Formula	System	Theory	Remark	Free-energy barrier from the separated reactants for Ge–F bond formation and Ge–H bond cleavage at 25 °C [kJ mol⁻¹]
aqueous-phase Ge–H bond breaking by F⁻ attack on a GeH(GeH3)2–H cluster representing germanium	no further explicit waters, etchant at 1 mol/L, direct path with no adduct	DLPNO-CCSD(T)/CBS//B3LYP-D4 plus ωB97M-V/SMD solvation	this method missed its lab check; no saddle was found, so a constrained structure stands in for it; in ωB97M-V/SMD it lies below a neighboring minimum, so is no barrier from that side; with so few waters the separated reactants lie too high, so the etchant seems too reactive	115.3